{"compound": "3C-SiC", "space_group": "F-43m", "system": "Cr on C's site, charge +2, 2 unpaired electrons, Cr relaxed off the site, like an interstitial beside a vacancy", "method": "r2SCAN + T-matrix", "remark": "not checked against measurements; the defect's scattering is probably a little low; a charged defect's resonance can depend on the cell's size; leaves out scattering by the defect's spin or reorientation; rough, as a distortion around the defect is nearly unstable; the force constants are rough", "lowest resonant phonon-scattering frequency (sharp or broad, from the scattering phase shifts) [THz]": 2.9}